Calculated properties

According to r2SCAN molecular dynamics, the recoil ejection of NH3 from the surface of aminated monoclinic HfO2(001), with 3.8 bridging NH2 and 3.8 bridging OH per nm², then modified (added HF: 5.7 per nm²) (single trajectory, 0.6074 eV kick to the whole NH3 along the outward normal, not covalently bound, N 0.73 Å below the topmost atom, 1.06 nm² surface cell at 0 K) has a normal component of the NH3 kinetic energy after 20.8 fs of 0.47 eV, a normal component of the NH3 kinetic energy after 44.8 fs of 0.30 eV, a normal component of the NH3 kinetic energy after 74.8 fs of 0.19 eV and a normal component of the NH3 kinetic energy after 113.8 fs of 0.12 eV.